| Crystal | Space group | System | Functional | Remark | Result |
|---|---|---|---|---|---|
| low quartz (silicon dioxide) | - | Nb on the Si site, charge -1, spin 1, about C2 symmetry, nucleus: Si with 4 O at 1.58 to 1.63 Å, 3.17 Å from the atom with the most spin, mean of 2 alike | PBEsol on HSE06 geometries | the isotropic part lacks core polarization | ²⁹Si a_iso -7.44 MHz; b(²⁹Si) (A∥ = a + 2b) -0.84 MHz |
| oxygen vacancy near the HfO2/Si(001) interface | - | lower Si(001) face, interface 2 with a-HfO2, site 2.6 Å into the HfO2, bonded to 3 Hf | HSE06 | one site in one model; shallow levels aren't counted; a lower structure may be missing | stable charge q for EV ≤ EF ≤ EC of Si 2 e |
| an O vacancy near the interface of amorphous HfO2 on amorphous In3GaZn2O8 | - | 4.4 Å into the amorphous HfO2 from interface 1, at a site bonded to 3 Hf | HISS | one site in one model; shallow levels aren't counted; the defect moves or rebonds away from this site; a lower structure may be missing | lowest-formation-energy charge state across the whole amorphous In3GaZn2O8 band gap 2 e |
| bare m-HfO2(001) surface | - | ordered monolayer of the carboxylic acid C11H5F17O2 (R-COOH → RCOO* + H*, R = 1H,1H,2H,2H-perfluorodecyl, H* on a surface anion) | rev-vdW-DF2 | not checked against measurements; a small difference, which magnifies errors; at one density or more, includes a rearrangement of the surface | energy change per molecule added on taking the packing density from 1.90 to 2.53 per nm² (negative if energy is released) -2.8 eV; energy change per molecule added on taking the packing density from 2.53 to 3.79 per nm² (negative if energy is released) -2.5 eV |
| acetic acid adsorbed on clean Ir(111) | - | adsorbed as the whole molecule, 0.98 per square nanometre | rev-vdW-DF2 | - | minimum O-Ir distance between adsorbate O and surface Ir 2.16 angstrom |
| free-standing α-PbO2-type (Pbcn) SnO2(001) slab with 5 cation layers | - | indices defined for lattice constants 4.7, 5.7, 5.2 Å, nothing adsorbed | PBEsol on r2SCAN+rVV10 geometries | not checked against measurements | specific surface energy (mean of both faces) 1.5 J/m^2; energy relative to bulk rutile (P42/mnm) 555.1 meV per cation; energy of the parent bulk crystal relative to bulk rutile (P42/mnm) 42.4 meV per cation; vacuum-level difference ΔE_vac between the two sides (absolute value) 0.00 eV |
| Si(100)-(2×1), with one NH2 and one H on each dimer, and every NH2 on the same side of the row | - | reaction Si-H* + SiMe3(NMe2) → Si-SiMe3* + HNMe2 (SiMe3(NMe2) = (dimethylamino)trimethylsilane), 1.18 nm² cell, gas at 10 Pa | transition-state theory on HSE06-D3(BJ)//r2SCAN+rVV10 | r2SCAN+rVV10 missed its lab check on sticking probabilities; a higher saddle may lie on the way; the saddle covers only part of the step; with estimated vibrations | log10 of the surface reaction rate constant relative to the adsorbed state, k in s⁻¹, T = 250 °C -3.6 |
| AlH2(CH2CHCH2) adsorbed on Al/Co-terminated CoAl(110) | - | - | detailed balance with unit sticking on optB88-vdW//rev-vdW-DF2 | the same calculation in rev-vdW-DF2 missed its lab check on binding energies; some starts fell apart, so it may be short-lived | log10(k_des/s⁻¹) at 200 °C -19.4; log10(k_des/s⁻¹) at 300 °C -13.2; log10(k_des/s⁻¹) at 400 °C -8.8 |
| titanium monosilicide (TiSi) | Pnma | interstitial H diffusion | r2SCAN+rVV10 on rescaled r2SCAN geometries | not checked against measurements | classical migration barrier in the [010] direction (no zero-point correction) 0.65 eV; Em along [010] (incl. r2SCAN ZPE) 0.67 eV |
| an isolated pair of neutral Ne and Sc atoms | - | lowest electronic state found, positive if the Sc end is positive | scalar-relativistic r2SCAN | - | electric dipole moment at an internuclear distance of 2.6 Å -1.26 D; electric dipole moment at an internuclear distance of 2.8 Å -1.00 D; electric dipole moment at an internuclear distance of 3 Å -0.76 D; electric dipole moment at an internuclear distance of 3.25 Å -0.52 D |
| amorphous Al2O3 film on amorphous SiO2 | - | O atom (bonded to 3 Al at 1.78 to 1.94 Å; 3.5 Å from the defect's centre; 3.7 Å into the amorphous Al2O3 from the interface) at an O vacancy (charge 0; 4.4 Å into the amorphous Al2O3 from the interface) in a stack | HSE06 | one small model of the interface; includes a wider rearrangement of the stack; atoms move off their sites | q_IAO(O) in the ground state -0.89 e |
| low-density amorphous InGaZnO4 (4.75 g/cm³) | - | O atom (of those within 4 Å) whose 1s level changes most at an O vacancy (charge +2) | LAK ΔSCF on r2SCAN geometries | not checked against measurements; a learned potential made the glass; some sites aren't minima in HSE06; some sites include a lasting rearrangement of the glass | 1-sigma scatter of the oxygen 1s core-electron binding energy shift (ΔCEBE) across 31 sites 0.37 eV |